Be2GeTe4 (#112), (100) facet by r2SCAN+rVV10 -> surface energy σ 0.54 J m⁻²
Cs2Cd6S7 (#113) by r2SCAN+rVV10 -> volume per atom 26.9 Å³/atom
PtTi9O20 (#82) by r2SCAN -> ρ 4.55 g/cm³, E_hull (compound itself excluded from the hull) 37 meV/atom, atomization energy per atom 6.51 eV/atom
CsKSe2 (#59) by G0W0@r2SCAN -> theoretical E_g (G0W0) 3.49 eV
ZrCu4Al (#216) by r2SCAN -> net magnetic moment μ 0.00 Bohr magnetons per atom
W6Al4Ge3Si4 (#139) by r2SCAN -> E_f -0.10 eV/atom
YScCu5Be2Al3 (#5) by r2SCAN -> bulk modulus B 116 GPa
La4OsMo5O24 (#1) by r2SCANh -> theoretical minimum direct energy gap 2.60 eV, ρ 5.23 g/cm³
anti-ThCr2Si2-type Gd2BiO2, neutral O vacancy by r2SCAN -> change in total cell magnetization due to one vacancy 0.00 μ_B
ScTi2Ru4Bi (#139) by PBEsol -> G-modulus 101 GPa, E 259 GPa
ScTiC (#166) by r2SCAN -> ρ 3.79 g/cm³, atomization energy per atom 6.04 eV/atom, N(E_F) 0.38 per eV per atom
CaAs2O6 (#162) by HSE06 -> net magnetic moment μ 0.00 Bohr magnetons per atom
Al5Si18C20PN4 (#6) by derived from HSE06, and from the study of doping limits (r2SCAN, against HSE06's band edges) -> separation of the n-type and p-type Fermi-level pinning energies 0.69 eV
Zn2NiAl2F14 (#147) by r2SCAN+rVV10 -> E_f -2.82 eV/atom
LaReBeB3 (Cmmm), (131) surface by r2SCAN -> WF 3.50 eV
CdGa32Al3N36 (#156), neutral N vacancy, nitrogen chemical potential at its upper limit by r2SCAN -> ΔE_f 0.31 eV
Cu2BeGeSe4 (#121) by HSE06 -> volume per atom 20.4 Å³/atom
TiNb2S6 (P3m1) by r2SCAN+rVV10 -> E_f -1.32 eV/atom
Hf4Ta4Si9P3S4 (#99) by r2SCAN -> G-modulus 97 GPa, E 239 GPa
LiAlC (#166) by DD-r2SCANH -> theoretical energy gap 2.09 eV
Dy4O5S (P-3m1) by an optimally tuned hybrid (PBE-based) (remark: 4f levels left out) -> theoretical optimally tuned hybrid-functional separation between the lowest direct gap and the fundamental gap 0.21 eV, tuned short-range exact-exchange mixing parameter 33.6 %, spread of the WF selected for tuning 2.22 Å²
Sc6Ga2N (#225) by r2SCAN -> E_f -0.83 eV/atom
NaDyO2 (R-3m), (10-14) surface, against: CdTe by HSE06, as a correction to r2SCAN+rVV10 (remark: about 2.2 eV less on a face of like energy; 4f levels left out) -> E_vac − E_VBM (HSE06) 5.63 eV, electron affinity χ calculated with HSE06 -0.32 eV
MnFeNi4Rh2 (#123) by r2SCAN -> theoretical energy gap 0.00 eV
LuNiSn (#62), (100) facet, non-spin-polarized by r2SCAN -> surface energy σ 1.45 J m⁻²
carborundum (#223) by r2SCAN+rVV10 -> E_f -0.04 eV/atom; vs observed: SiC (phase not stated): formation enthalpy = -65.3 kJ/mol, or -0.338 eV/atom (298 K, marked uncertain)
SrMgSn2O6 (#148) by HSE06 -> theoretical minimum direct energy gap 4.50 eV
NaZn5V5O17(SO4) (P1) by r2SCANh -> theoretical minimum direct energy gap 3.80 eV, ρ 4.06 g/cm³, E_hull (compound itself excluded from the hull) 33 meV/atom
villiaumite (sodium fluoride) by r2SCAN -> E_f -2.95 eV/atom; vs observed: formation enthalpy = -574 kJ/mol (298 K)
SrCaAlTaO6 (I-4), (100) surface by r2SCAN -> surface energy σ 1.54 J m⁻²
Ca14Ti13H2O39 (#6) by r2SCAN -> G-modulus 77 GPa, E 195 GPa
CsBa2Ta3O10 (P4/mmm) by r2SCAN -> ionisation energy of a hydrogen-like donor 30.31 meV, effective Bohr radius of a hydrogenic donor 8.4 Å, static permittivity ε_s in the screened Coulomb potential of a point charge 26.8